DFT results

tetragonal MnPd3 (space group I4/mmm) | r2SCAN | unscreened plasma energy of free electrons 4.20 eV | lowest plasmon 7.96 eV | plasmonic quality −ε1/ε2 at 633 nm 0.03 | sunlight absorbed by an opaque piece 37 % | daylight through a 10 nm film 17 % | width of hyperbolic range 0.00 eV
tetragonal LaPd6Te2 (space group I4mm) | r2SCAN | unscreened plasma energy of free electrons 3.06 eV | least unscreened plasma energy over polarisations 2.57 eV | lowest plasmon 11.90 eV | plasmonic quality −ε1/ε2 at 633 nm 0.05 | sunlight absorbed by an opaque piece 47 % | daylight through a 10 nm film 32 %
HfPdAu6 (space group C2/m) | r2SCAN | unscreened plasma energy of free electrons 4.76 eV | least unscreened plasma energy over polarisations 4.31 eV | sunlight absorbed by an opaque piece 41 % | daylight through a 10 nm film 25 % | width of hyperbolic range 0.00 eV | mean interband ε2 from 800 to 2500 nm 38
cubic Ba2ZnFeO6 (space group Fm-3m) | r2SCAN+U | unscreened plasma energy of free electrons 1.82 eV | sunlight absorbed by an opaque piece 67 % | daylight through a 10 nm film 59 % | mean interband ε2 from 800 to 2500 nm 5.9
hexagonal ScHf2Al6 (space group P6/mmm) | r2SCAN | unscreened plasma energy of free electrons 4.54 eV | least unscreened plasma energy over polarisations 3.06 eV | lowest plasmon 16.42 eV | sunlight absorbed by an opaque piece 45 % | daylight through a 10 nm film 24 % | width of hyperbolic range 0.00 eV
CaPdGa3 (space group Cmcm) | r2SCAN | unscreened plasma energy of free electrons 4.21 eV | least unscreened plasma energy over polarisations 3.88 eV | lowest plasmon 12.90 eV | plasmonic quality −ε1/ε2 at 633 nm 0.15 | sunlight absorbed by an opaque piece 39 % | daylight through a 10 nm film 23 %
tetragonal Fe2Al3 (space group I4/mmm) | r2SCAN | unscreened plasma energy of free electrons 2.93 eV | lowest plasmon 19.98 eV | sunlight absorbed by an opaque piece 53 % | daylight through a 10 nm film 28 % | mean interband ε2 from 800 to 2500 nm 17
tetragonal KCo2As2 (space group I4/mmm) | r2SCAN | unscreened plasma energy of free electrons 3.14 eV | least unscreened plasma energy over polarisations 1.49 eV | lowest plasmon 11.55 eV | plasmonic quality −ε1/ε2 at 633 nm 0.17 | sunlight absorbed by an opaque piece 57 % | daylight through a 10 nm film 42 %
tetragonal Ta4NiGa (space group I422) | r2SCAN | unscreened plasma energy of free electrons 3.16 eV | lowest plasmon 20.21 eV | sunlight absorbed by an opaque piece 43 % | daylight through a 10 nm film 24 % | width of hyperbolic range 0.00 eV | mean interband ε2 from 800 to 2500 nm 44
rhombohedral Pu2ClF4 (space group R-3m) | r2SCAN+U | unscreened plasma energy of free electrons 0.37 eV | lowest plasmon 0.58 eV | width of clear window above plasmon 2.52 eV | sunlight absorbed by an opaque piece 90 % | daylight through a 10 nm film 95 % | mean interband ε2 from 800 to 2500 nm 0.10
orthorhombic Y2IrAs (space group Amm2) | r2SCAN | unscreened plasma energy of free electrons 2.29 eV | least unscreened plasma energy over polarisations 0.97 eV | lowest plasmon 14.80 eV | sunlight absorbed by an opaque piece 50 % | daylight through a 10 nm film 21 % | width of hyperbolic range 0.00 eV
orthorhombic BaLaGa4 (space group Immm) | r2SCAN | unscreened plasma energy of free electrons 2.53 eV | least unscreened plasma energy over polarisations 1.67 eV | lowest plasmon 11.40 eV | sunlight absorbed by an opaque piece 52 % | daylight through a 10 nm film 32 % | width of hyperbolic range 0.00 eV
orthorhombic YIrZn (space group Cmcm) | r2SCAN | unscreened plasma energy of free electrons 3.91 eV | least unscreened plasma energy over polarisations 2.95 eV | lowest plasmon 13.19 eV | plasmonic quality −ε1/ε2 at 633 nm 0.07 | sunlight absorbed by an opaque piece 43 % | daylight through a 10 nm film 31 %
tetragonal Mg2AgSn (space group P4/mmm) | r2SCAN | unscreened plasma energy of free electrons 8.56 eV | least unscreened plasma energy over polarisations 8.27 eV | lowest plasmon 11.65 eV | plasmonic quality −ε1/ε2 at 633 nm 1.2 | sunlight absorbed by an opaque piece 15 % | daylight through a 10 nm film 24 %
Nb3Co4Ga2 (space group P-3m1) | r2SCAN | unscreened plasma energy of free electrons 2.15 eV | least unscreened plasma energy over polarisations 2.08 eV | lowest plasmon 18.87 eV | sunlight absorbed by an opaque piece 44 % | daylight through a 10 nm film 13 % | width of hyperbolic range 0.00 eV
rhombohedral Li6HgSn (space group R-3m) | r2SCAN | unscreened plasma energy of free electrons 5.01 eV | least unscreened plasma energy over polarisations 4.34 eV | lowest plasmon 2.67 eV | width of clear window above plasmon 0.00 eV | plasmonic quality −ε1/ε2 at 633 nm 1.2 | sunlight absorbed by an opaque piece 33 %
orthorhombic Sc3Cu (space group Immm) | r2SCAN | unscreened plasma energy of free electrons 3.28 eV | least unscreened plasma energy over polarisations 2.94 eV | lowest plasmon 12.87 eV | plasmonic quality −ε1/ε2 at 633 nm 0.05 | sunlight absorbed by an opaque piece 44 % | daylight through a 10 nm film 32 %
monoclinic Cs5Pb2S4 (space group C2/m) | r2SCAN+rVV10 | unscreened plasma energy of free electrons 1.44 eV | least unscreened plasma energy over polarisations 0.08 eV | lowest plasmon 1.05 eV | interband onset 2.27 eV | width of clear window above plasmon 1.23 eV | sunlight absorbed by an opaque piece 79 %
monoclinic CuAu4 (space group C2/m) | r2SCAN | unscreened plasma energy of free electrons 8.16 eV | least unscreened plasma energy over polarisations 8.01 eV | plasmonic quality −ε1/ε2 at 633 nm 1.7 | sunlight absorbed by an opaque piece 21 % | daylight through a 10 nm film 46 % | width of hyperbolic range 0.00 eV
monoclinic Ca8CuSn2 (space group C2/m) | r2SCAN | unscreened plasma energy of free electrons 2.18 eV | least unscreened plasma energy over polarisations 1.64 eV | lowest plasmon 10.73 eV | plasmonic quality −ε1/ε2 at 633 nm 0.03 | sunlight absorbed by an opaque piece 49 % | daylight through a 10 nm film 36 %
orthorhombic Y3Cu4Si4 (space group Immm) | r2SCAN | unscreened plasma energy of free electrons 3.73 eV | least unscreened plasma energy over polarisations 3.17 eV | lowest plasmon 15.56 eV | plasmonic quality −ε1/ε2 at 633 nm 0.07 | sunlight absorbed by an opaque piece 47 % | daylight through a 10 nm film 42 %
monoclinic LaPt2Ge2 (space group P21/m) | r2SCAN | unscreened plasma energy of free electrons 4.39 eV | least unscreened plasma energy over polarisations 2.18 eV | lowest plasmon 13.22 eV | plasmonic quality −ε1/ε2 at 633 nm 0.23 | sunlight absorbed by an opaque piece 43 % | daylight through a 10 nm film 37 %
hexagonal Zr4BiAs2P (space group P-6m2) | r2SCAN | unscreened plasma energy of free electrons 2.51 eV | least unscreened plasma energy over polarisations 1.91 eV | lowest plasmon 17.90 eV | plasmonic quality −ε1/ε2 at 633 nm 0.11 | sunlight absorbed by an opaque piece 45 % | daylight through a 10 nm film 28 %
orthorhombic Ti2Zn5Si (space group Pbam) | r2SCAN | unscreened plasma energy of free electrons 3.76 eV | least unscreened plasma energy over polarisations 3.36 eV | lowest plasmon 15.54 eV | sunlight absorbed by an opaque piece 46 % | daylight through a 10 nm film 24 % | width of hyperbolic range 0.00 eV